At the rev-vdW-DF2//r2SCAN+rVV10 level, the reaction O-H* + HfCp(OMe)3 → O-Hf(OMe)3* + CpH (HfCp(OMe)3 = (cyclopentadienyl)trimethoxohafnium) at a full inhibitor layer of acetic acid (bound by AcOH + OH* → C2H3O2* + H2O; 6.7 per nm²), less one molecule per cell, on amorphous HfO2 with 6.7×10¹⁴ OH/cm² (1.19 nm² cell) (remark: not checked against measurements; a surface atom is drawn up, over an unknown barrier; an unconfirmed saddle; one patch of a glass that a learned potential made) shows a transition-state energy (relative to the separated reactants) of 0.89 eV, an activation barrier (from the adsorbed state) of 1.53 eV and a shift of the transition-state energy by the inhibitor (inhibited less uninhibited surface, each at its best site) of 2.17 eV.

According to r2SCAN+rVV10, the reaction Si2Cl6 → SiCl3* + SiCl3* at a full inhibitor layer of butanethiol (bound by BuSH → C4H9S* + ½ H2; 5.6 per nm²), less one molecule per cell, on bare TiN(100) (1.78 nm² cell) (remark: not checked against measurements; from a constrained structure, not a true saddle; the reference layer relaxed to a lower form) has a transition-state energy (relative to the separated reactants) of 3.06 eV, an activation barrier (from the adsorbed state) of 3.49 eV and a shift of the transition-state energy by the inhibitor (inhibited less uninhibited surface, each at its best site) of 5.54 eV.

At the HSE06-D3(BJ)//r2SCAN+rVV10 level, bis(ethylcyclopentadienyl)ruthenium adsorbed on a full inhibitor layer of aniline (bound by aniline → C6H6N* + H*; 1.4 per nm²) on dried amorphous SiO2 with 1.4 × 10¹⁴ free OH/cm² and strained, exposed surface Si (1.45 nm² cell) (remark: not checked against measurements; one patch of a glass that a learned potential made; the slab has a lower form) shows a molecular adsorption energy (negative if bound) of -1.06 eV.

At the transition-state theory on r2SCAN+rVV10 level, the reaction Hf(MeCp)2Me2 → C14H19Hf* + H* (by C-H scission; Hf(MeCp)2Me2 = dimethylbis(methylcyclopentadienyl)hafnium) on clean (0001) surface of ruthenium (1.57 nm² cell, gas at 10 Pa) (remark: this method missed its lab check on sticking probabilities; a higher saddle may lie on the way; a lower path may exist; with estimated vibrations) shows a log10 of the reverse rate constant in s⁻¹ (250 °C) of 7.4 and a log10 of the reaction probability per collision (250 °C) of 0.0.

According to r2SCAN+rVV10, tricarbonyl(trimethylenemethane)ruthenium adsorbed on a full inhibitor layer of aniline (bound by aniline → C6H6N* + ½ H2; 3.5 per nm²) on 0.50 ML O/W(110) in the (2×1) phase (3-fold hollow sites) (1.70 nm² cell) has a shortest distance from the molecule's C to an inhibitor's H of 2.64 Å, a height of the precursor's Ru above the undisturbed layer's top heavy atom of 3.5 Å and a net Bader charge of the adsorbed molecule of -0.01 e.